First-principles data

| Compound | Case | Theory | Remark | Result |
|---|---|---|---|---|
| monoclinic P21/c HfO₂ with 12.5% cation-site La doping and 3.12% of O sites vacant for charge compensation | in-plane lattice fixed to the polar phase's (001) plane at 0% biaxial strain, most stable orientation of this phase, one Hf₂₈La₄O₆₂ special quasirandom structure | r²SCAN | not checked against measurements | computed band-gap energy (counting any defect levels) 4.24 eV |
| polar orthorhombic (Pca21) HfO2 with Si on 6.25% of the cation sites | (001) film at -3% biaxial strain, one quasi-random Hf30Si2O64 cell | HSE06 on r2SCAN+rVV10 geometries | not checked against measurements | computed band-gap energy (counting any defect levels) 5.93 eV |
| Ge-substituted Hf₀.₅Zr₀.₅O₂ with the tetragonal P42/nmc structure and an Ge cation fraction of 25% | zero stress, one Hf₁₂Zr₁₂Ge₈O₆₄ special quasirandom structure (SQS) | HSE06 | not checked against measurements; the tetragonal cell is distorted, and is tetragonal only on average | computed band-gap energy (counting any defect levels) 5.43 eV |
| cerium-doped Hf₀.₅Zr₀.₅O₂, monoclinic P21/c polymorph, 12.5% cation-site doping | in-plane lattice fixed to the polar phase's (111) plane at +2% biaxial strain, most stable orientation of this phase, one Hf₁₄Zr₁₄Ce₄O₆₄ special quasirandom structure | HSE06 on r2SCAN+rVV10 geometries | not checked against measurements | computed band-gap energy (counting any defect levels) 4.12 eV |
| polar Pca2₁ phase of ZrO₂ with 3.12 cat.% Ca and compensating vacancies on 1.56% of O sites | film orientation (001), 0% biaxial strain, single quasi-random Zr₃₁CaO₆₃ supercell, lowest unconstrained path located for switching 32 formula units | HSE06 on r2SCAN+rVV10 geometries | - | computed band-gap energy (at the transition state) 5.49 eV |
| monoclinic ZrO₂ (P21/c) alloyed with Sr and Mo at 6.25% and 6.25% of the metal sites, respectively | zero stress, one Zr₂₈Sr₂Mo₂O₆₄ special quasirandom structure (SQS) | HSE06 | not checked against measurements | computed band-gap energy (counting any defect levels) 3.70 eV |
| tetragonal (P42/nmc) HfO2 with Gd on 12.5% of the cation sites and compensating vacancies on 3.12% of the O sites | clamped to the polar phase's (001) plane at +2% biaxial strain, in its own lowest orientation, one quasi-random Hf28Gd4O62 cell | r²SCAN | not checked against measurements; the tetragonal cell is distorted, and is tetragonal only on average; 4f levels left out | computed band-gap energy (counting any defect levels) 4.71 eV |
| 180° domain wall on the (010) plane of Pca2_1 HfO₂ | with the tetragonal pattern reversed and the polar layers shifted by half a cell, strained across the polar axis by 0% along a and -3% along b | HSE06 on r2SCAN+rVV10 geometries | not checked against measurements | computed band-gap energy (of a single domain, on the supercell's k-mesh) 6.07 eV; computed band-gap energy (with the walls, on the supercell's k-mesh) 5.18 eV; VBM shift relative to a single domain 0.61 eV; ΔEc relative to a single domain -0.28 eV |
| corundum Al2O3 | space group R3̄c, zero stress | HSE06 on r2SCAN+rVV10 geometries | not checked against measurements; the corundum cell's phonons weren't tested | computed band-gap energy 8.20 eV |
| monoclinic Hf₀.₅Zr₀.₅O₂ (P21/c) alloyed with In and Nb at 12.5% and 12.5% of the metal sites, respectively | zero stress, one Hf₁₂Zr₁₂In₄Nb₄O₆₄ special quasirandom structure (SQS) | HSE06 on r2SCAN+rVV10 geometries | not checked against measurements | computed band-gap energy (counting any defect levels) 4.40 eV |
| RP Sr₅Ti₄O₁₃ | (001) film clamped to the lattice of SrVO3, space group Ccce | PBEsol | not checked against measurements | computed band-gap energy 2.04 eV |
| cubic zinc-blende Ga₀.₇₅Sc₀.₂₅N with 2.08% of the cations substituted by Lu | zero stress, one Ga₃₅Sc₁₂LuN₄₈ special quasirandom structure (SQS) | PBEsol | the same calculation in HSE06 missed its lab check | computed band-gap energy (counting any defect levels) 2.31 eV |
| polar orthorhombic Hf₀.₅Zr₀.₅O₂ (space group Pca2₁) | in-plane lattice fixed to the polar phase's (111) plane at 0% biaxial strain, most stable orientation of this phase, one Hf₁₆Zr₁₆O₆₄ special quasirandom structure | r2SCAN+rVV10 | not checked against measurements | computed band-gap energy 4.58 eV |
| Al,Ta-codoped polar orthorhombic Hf₀.₅Zr₀.₅O₂ (Pca2₁) with 12.5% Al and 12.5% Ta on the cation sites | zero stress, one Hf₁₂Zr₁₂Al₄Ta₄O₆₄ special quasirandom structure (SQS) | r²SCAN | not checked against measurements | computed band-gap energy (counting any defect levels) 4.20 eV |
| polar orthorhombic (Pca21) HfO2 with Ni on 3.12% of the cation sites and compensating vacancies on 1.56% of the O sites | stress-free, one quasi-random Hf31NiO63 cell | HSE06 on r2SCAN+rVV10 geometries | not checked against measurements | computed band-gap energy (counting any defect levels) 4.59 eV |
| wz-GaN with a cation-site Gd concentration of 4.17% | stress-free, one Ga₄₆Gd₂N₄₈ SQS, most favourable unconstrained ferroelectric reversal path identified in a cell of 48 f.u. | HSE06 on r2SCAN+rVV10 geometries | 4f levels left out | computed band-gap energy (at the transition state) 3.01 eV |
| Te-substituted HfO₂ with the tetragonal P42/nmc structure and an Te cation fraction of 6.25% | zero stress, one Hf₃₀Te₂O₆₄ special quasirandom structure (SQS) | LDA | not checked against measurements; the tetragonal cell is distorted, and is tetragonal only on average | computed band-gap energy (counting any defect levels) 3.66 eV |
| MgO:Ba (rock salt, 4 Ba_Mg in 16 f.u.) | one special quasirandom structure, stress-free, space group P1 | PBEsol | not checked against measurements; the rock-salt cell is probably only metastable; the rock-salt cell is partly reconstructed | computed band-gap energy 2.93 eV |
| Zn and Ge co-doped wurtzite AlN (25% and 25% of cation sites, respectively) | zero stress, one Al₂₄Zn₁₂Ge₁₂N₄₈ special quasirandom structure (SQS) | HSE06 | this method missed its lab check | computed band-gap energy (counting any defect levels) 2.72 eV |
| wurtzite AlN with Be on 4.17% of the cation sites and Ge on 4.17% of the cation sites | stress-free, one quasi-random Al44Be2Ge2N48 cell | HSE06 | this method missed its lab check | computed band-gap energy (counting any defect levels) 5.28 eV |
| wz-Al₀.₇₅Sc₀.₂₅N with a cation-site Gd concentration of 8.33% | no applied stress, one quasirandom Al₃₂Sc₁₂Gd₄N₄₈ supercell, single-domain homogeneous reversal by way of the h-BN-type structure | HSE06 on r2SCAN+rVV10 geometries | 4f levels left out | computed band-gap energy (at the transition state) 2.70 eV |
| monoclinic ZrO₂ (P21/c) alloyed with Si and Ti at 6.25% and 6.25% of the metal sites, respectively | zero stress, one Zr₂₈Si₂Ti₂O₆₄ special quasirandom structure (SQS) | r²SCAN | not checked against measurements; the monoclinic phase is strongly distorted | computed band-gap energy (counting any defect levels) 3.42 eV |
| Ce-doped polar orthorhombic ZrO₂ (Pca2₁) with Ce on 3.12% of cation sites | stress-free cell, one SQS of composition Zr₃₁CeO₆₄, uniform +P to -P reversal, polar ↔ spacer layers | HSE06 on r2SCAN+rVV10 geometries | - | computed band-gap energy (at the transition state) 4.18 eV |
| TiO₂ with a rutile-type crystal structure | (111) thin film commensurately strained to MoO₂, film space group C2/c | LDA | not checked against measurements | computed band-gap energy 2.04 eV |